BaCeTi2O5 (space group P4/mmm) | r²SCAN+U | electrons per atom (filled shells, Ti 3d): 2.2 | band centre from the Fermi level (filled shells, Ti 3d): -4.15 eV | electrons per atom (filled shells, O 2p): 5.0 | band centre from the Fermi level (filled shells, O 2p): -5.71 eV